Calculated properties

Calculations on fluorine at the [1-10] tilt Σ11 (113) symmetric coincidence-site-lattice grain boundary in FCC Cu (A = 0.85 nm² per solute) with PBEsol (remark: only its sign in r2SCAN was checked against measurements) yield a change in Griffith work of interfacial separation per solute atom (Rice-Wang, negative if embrittling), solute kept at the site where cleavage finds it of -1.70 eV.

Calculations on an O atom (in C2H7HfNO; bonded to H and Hf) of the adsorbed product of the step (O)2Hf(NMe2)2* + H2O → (O)2Hf(NMe2)(OH)* + HNMe2 (earlier: Hf(NMe2)4 binds at O-H and loses NMe2 as HNMe2, then the grafted group loses NMe2 as HNMe2 to another O-H) on surface-hydroxylated m-HfO2(-111) (2.3 OH_t and 2.3 OH_br per nm²) (0.76 nm⁻² coverage) with HSE06 ΔSCF on r2SCAN+rVV10 geometries (remark: not checked against measurements; the product may have lower forms) yield a ΔEB(O 1s) relative to O bound to 2 H in H2O(g) of -3.29 eV.

With one-shot HSE06 on r2SCAN+rVV10 orbitals and geometries, we obtain for an isolated slab with 8 metal-atom layers built from bulk ferroelectric Pca21 ZrO2 in the (101) orientation (polar axis [001], H2O-covered surfaces (3 H2O/37 Å² each)) (remark: the same calculation in r2SCAN+rVV10 missed its lab check; includes the effect of the field from its faces' net charge; it may have no barrier to the lower form; only metastable) an integral adsorption energy per H2O, starting from the uncovered film (negative for exothermic uptake) of -1.274 eV.

Calculations on polar orthorhombic (Pca21) Hf0.5Zr0.5O2 (clamped to the polar phase's (111) plane at -1% biaxial strain, in its own lowest orientation, one quasi-random Hf16Zr16O64 cell) with PBEsol (remark: not checked against measurements) yield a pseudocubic lattice parameter, shortest axis of 5.017 Å, an intermediate axis length of the pseudocubic unit cell of 5.040 Å and a longest cell edge in the pseudocubic setting of 5.217 Å.

With PBE0-D3(BJ)//ωB97X-D3(BJ), we obtain for the dissociative attachment process e + HfBr2 → Br⁻ + HfBr in the gas phase (remark: not checked against measurements) a thermodynamic threshold (T = 0 K) of 1.36 eV.

Calculations on an N atom (bonded to 4 Si at 1.78 to 1.98 Å; 3.0 Å from the defect's centre; 1.8 Å into the amorphous Si3N4 from the interface) at an N vacancy (charge 0; spin moment 1 μB; 3.3 Å into the amorphous Si3N4 from the interface) in a stack of Si3N4/Si(001) stack with PBEsol ΔSCF on HSE06 geometries (remark: atoms' shifts narrowly missed their lab check; one small model of the interface; the mean of any spin-split line) yield a N 1s binding energy shift with respect to the same atom without the defect of -0.14 eV.

With r2SCAN+rVV10, we obtain for an O atom (in CO; bonded to C) of reacted Mo(CO)6 (split into C5MoO5 (on Al and Ru) and CO (on Al and Ru)) on bare RuAl(110) (coverage 1.00 per nm²) (remark: other products may be lower) a r(O-C) of 1.18 Å and a vertical position with respect to the top non-H surface atom prior to adsorption of 2.6 Å.

Calculations on the reaction PhCOOH → C7H5O2* + H* (by O-H scission; PhCOOH = benzoic acid) on clean (110) facet of W (1.13 nm² surface unit cell, gas-phase pressure of 10 Pa) with transition-state theory on optB88-vdW//r2SCAN+rVV10 (remark: r2SCAN+rVV10 missed its lab check on sticking probabilities) yield a kB T² d ln k/dT for the reaction from the adsorbed state at 250 °C of 0.27 eV, a log10[k(250 °C)/s⁻¹] for the adsorbed precursor state reacting of 10.4, a log10(k_rev/s⁻¹) at 250 °C of -2.4 and a log10 γ (γ = reaction probability per collision) at 250 °C of 0.0.

Calculations on CCHC* → CHC* + C* on O/Rh(111) (O precoverage = 13.9 nm⁻²) (1.01 nm² of surface per periodic cell) with RPBE//rev-vdW-DF2 (remark: not checked against measurements; the surface itself rearranges; the layer rearranges into a higher form than its reference, and a lower one may exist; an adsorbed state may be short-lived; an adsorbed atom has sunk below the surface) yield a reaction energy at infinite separation of the adsorbed species of 0.02 eV.

With HSE06, we obtain for a Ga vacancy (V_Ga) in CuAu-type In0.5Ga0.5As (spin state with total moment 0 μB for defect charge -1 and 1 μB for defect charge -2) (remark: the spin is unsure; may be a broken-symmetry spin state) a generalised configuration coordinate offset ΔQ between the -1 and -2 charge states of 6.89 amu^½ Å and a max. atomic displacement, -1/-2 of 0.33 Å.

Calculations on an Al atom (bonded to 3 O at 1.74 to 1.80 Å and 1 N at 1.88 Å; 1.4 Å into the amorphous Al2O3 from the interface) in a stack of amorphous Si3N4 with an amorphous Al2O3 overlayer with HSE06 ΔSCF (remark: atoms' shifts narrowly missed their lab check; one small model of the interface; the frozen core made Al's shifts 12% off in test molecules) yield a core-level shift (CLS) of Al 2p from its mean binding energy at interior sites of the amorphous Al2O3 of 0.13 eV.

With HSE06 on r2SCAN geometries, we obtain for phosphorus-doped 4H-SiC (P6_3mc) containing 1.3×10²¹ cm⁻³ of substitutional P_Si (2.78% of that sublattice) (charge-neutral periodic doping, quasicubic site bonded to 4 carbon atoms, cell fixed to the undoped r2SCAN lattice, dopant site symmetry 3m, no spin-orbit interaction) (remark: this method missed its lab check; another form is close in energy, and other methods may prefer it) a m*e,opt of the undoped host in the RBA at matched carrier density of 0.433 m_0 and an unscreened plasma frequency ħω_p (rigid-band model of the undoped host, same electron density) of 2.07 eV.

Calculations on the 24 In atoms in amorphous InGaZnO4 quenched at 270 K/ps (pristine structure from quench run 1) with HSE06 on r2SCAN geometries (remark: such values missed their lab check, which had only other elements; a learned potential made the glass) yield a mean abs(C_Q) of In-115 over all sites of 208 MHz, a mean abs(C_Q) of ¹¹⁵In (11 sites, In–O CN = 5) of 216 MHz and a mean abs(C_Q) of ¹¹⁵In (12 sites, In–O CN = 6) of 200 MHz.

With scalar-relativistic PBE0, we obtain for a single gas-phase pair of neutral B and Te atoms (lowest electronic state found, relative to the separated-atom limit) (remark: not checked against measurements) an interaction energy at a separation of 1 Å of 52.71 eV, an interaction energy at a separation of 1.1 Å of 33.81 eV, an interaction energy at a separation of 1.2 Å of 20.67 eV, an interaction energy at a separation of 1.3 Å of 11.54 eV, an interaction energy at a separation of 1.4 Å of 5.331 eV and an interaction energy at a separation of 1.5 Å of 1.236 eV.

Calculations on an O atom (bonded to 1 Si at 1.61 Å and 1 Hf at 1.93 Å with an angle of 169°; 0.7 Å into the amorphous HfSiO4 from the interface) in a stack of HfSiO4/Si(001) stack with PBEsol ΔSCF on HSE06 geometries (remark: atoms' shifts narrowly missed their lab check; one small model of the interface) yield a core-level shift (CLS) of O 1s from its mean binding energy at interior sites of the amorphous HfSiO4 of -0.76 eV, an initial-state component of the oxygen 1s chemical shift from the mean peak position inside the amorphous HfSiO4 of -0.21 eV and a screening contribution to the O 1s binding energy shift relative to the average in the amorphous HfSiO4 interior of -0.55 eV.

Calculations on Si–H bond oxidation by peracetic acid (PAA) in water for the Si(GeH3)F2-H cluster model of SiGe (multistep oxidation in 1 M etchant with 3 extra explicit solvent waters) with PBE0-D3(BJ)/SMD//B3LYP-D4 (remark: this method missed its lab check) yield a reactant-complex free energy at 25 °C, referenced to the free reactants of 26.0 kJ/mol, a Gibbs free energy of the first transition state (Si-O bond formation and H transfer) relative to the separated reactants at 25 °C of 28.9 kJ/mol, a ΔG of the adduct intermediate with respect to the separate reactants at 25 °C of 31.0 kJ/mol, a Gibbs free energy change from the separate reactants to transition state 2 (O–H bond formation, Si–H and O–O bond rupture, H transfer) at 25 °C of 57.3 kJ/mol and a G_rel of the product complex (25 °C, reference: infinitely separated reactants) of -435.8 kJ/mol.